Calculated properties

We ran DFT (r2SCAN) on a lead-on-tin substitution in hexagonal SnTi3 (1-in-6 replacement) and found that its density of states within about 0.4 eV of the Fermi level is 1.125 states/eV per atom.

We ran TASK on a nitrogen-on-carbon substitution in Ru6Hf2C (Fm-3m, cubic) (1-in-4 replacement) and found that its density of states within about 0.4 eV of the Fermi level is 0.835 states/eV per atom.

We ran DFT-PBEsol on Pb3Zr5 (P63/mcm, hexagonal) and found that its density of states within about 0.4 eV of the Fermi level is 0.711 states/eV per atom.

When a vanadium-on-manganese substitution in Cu2Sb-type manganese aluminum germanide (1-in-8 replacement) is calculated with hybrid DFT (HSE06), the density of states within about 0.4 eV of the Fermi level is 0.301 states/eV per atom, the spin polarisation near the Fermi level is -18.30 %, the net spin moment of the cell is 22.96 μB and the largest spin moment on one atom is 3.562 μB.